{"compound": "free-standing α-Al2O3 in the corundum structure (R-3c, (10-10) slab, thickness = 12 cation layers)", "system": "indexing cell 4.8 Å × 4.8 Å × 13.0 Å, H2O uptake of 6 per 62 Å² per side", "method": "r2SCAN+rVV10", "remark": "not checked against measurements", "formation energy from bulk corundum (α, R-3c) and free H2O molecules at 0 K [meV per cation]": -52.0}